Calculated properties

gamma-TiCu (P4/nmm), at 6 GPa by DFT (PBE) -> (V − V_0)/V_0 -4.114 %
Mg2 O5 Zn3 (I4̄m2), at 6 GPa by DFT (PBE) -> (V − V_0)/V_0 -4.344 %
As2 Pb1 Sn1 (R3m), at 1 GPa by PBE+D3(BJ) -> (V − V_0)/V_0 -3.622 %
Mn3CoCu2Al6 (P4/mmm), at 10 GPa by DFT (PBEsol) -> (V − V_0)/V_0 -6.036 %
O3-NaCoO₂ (R3̄m), at 15 GPa by DFT (PBE) -> (V − V_0)/V_0 -8.551 %
C3 Ge1 Mo3 Sn1 (P3m1), at 10 GPa by DFT (PBE) -> (V − V_0)/V_0 -6.999 %
Au4 Sb1 Sn1 (R3), at 6 GPa by r2SCAN meta-GGA -> (V − V_0)/V_0 -5.373 %
Ni1 Pd1 Si2 (P4mm), at 3 GPa by DFT (PBEsol) -> (V − V_0)/V_0 -1.609 %
LiCH3O3 (Pna21), at 1 GPa by r2SCAN+D3(BJ) -> (V − V_0)/V_0 -4.214 %
ZrMoO5 (I4mm), at 8 GPa by DFT (PBEsol) -> (V − V_0)/V_0 -6.462 %
W2SeTe3 (P3m1), at 1.5 GPa by PBE+D3(BJ) -> (V − V_0)/V_0 -2.737 %
MgCu2SiO4 (P-3m1), at 6 GPa by DFT (PBE) -> (V − V_0)/V_0 -4.487 %
Ge2 Mg1 O5 Pb1 (P3m1), at 2 GPa by rVV10 -> (V − V_0)/V_0 -4.917 %
Au2 In3 Pd1 (R3m), at 2 GPa by r2SCAN meta-GGA -> (V − V_0)/V_0 -2.131 %
1T-TiSe₂, at 2 GPa by PBE+D3(BJ) -> (V − V_0)/V_0 -3.957 %
2H-TaS2 (P63/mmc), at 6 GPa by PBE+D3(BJ) -> (V − V_0)/V_0 -8.574 %
Mo1 Re1 S4 (R3m), at 6 GPa by r2SCAN+D3(BJ) -> (V − V_0)/V_0 -9.730 %
La1 Ni3 Pb2 (P6/mmm), at 4.5 GPa by DFT (PBE) -> (V − V_0)/V_0 -4.636 %
Pt2Si (P63/mmc), at 4 GPa by DFT (PBEsol) -> (V − V_0)/V_0 -1.954 %
Ag2 Br1 F1 (Amm2), at 8 GPa by DFT (PBEsol) -> (V − V_0)/V_0 -13.34 %
Al5 As3 Ga1 P3 (P3m1), at 1 GPa by r2SCAN meta-GGA -> (V − V_0)/V_0 -1.196 %
chloromagnesite (MgCl₂), at 2 GPa by PBE+D3(BJ) -> (V − V_0)/V_0 -7.172 %
B2 N1 P1 (P6̄m2), at 1 GPa by r2SCAN+D3(BJ) -> (V − V_0)/V_0 -3.407 %
Ge7 Pb1 (P3m1), at 3 GPa by DFT (PBEsol) -> (V − V_0)/V_0 -4.546 %
O6 Pb2 Sn1 Ti1 (P4/mmm), at 9 GPa by DFT (PBEsol) -> (V − V_0)/V_0 -4.498 %
In2 Nb1 Se4 Ta1 (P6̄m2), at 3 GPa by DFT (PBEsol) -> (V − V_0)/V_0 -5.008 %
Al2 Ga1 In1 N4 (P6̄m2), at 2 GPa by r2SCAN meta-GGA -> (V − V_0)/V_0 -1.123 %
Al1 As1 Ga1 Sb1 (P3m1), at 1.5 GPa by DFT (PBEsol) -> (V − V_0)/V_0 -2.309 %
CuSbC2O6 (R-3), at 3 GPa by DFT (PBEsol) -> (V − V_0)/V_0 -3.107 %
Au3 Sn1 (P6̄m2), at 5 GPa by DFT-LDA -> (V − V_0)/V_0 -3.401 %
Cd1 Hg1 Te2 (P6̄m2), at 0.5 GPa by DFT (PBE) -> (V − V_0)/V_0 -2.127 %
Hf1 O6 Pb2 Ti1 (I4mm), at 2.5 GPa by r2SCAN meta-GGA -> (V − V_0)/V_0 -1.927 %